Computed values

crystal  method  log10(kf/s⁻¹) at 200 °C  log10(kf/s⁻¹) at 300 °C  log10(kf/s⁻¹) at 400 °C  300 °C reverse rate constant per site at unit coverages, log10(k/s⁻¹)
surface reaction CH3C(C)CHCC_ads → CH3C(C)CHC_ads + C_ads over Ru(0001)  harmonic transition-state theory on RPBE//rev-vdW-DF2  3.4  5.1  6.3  0.1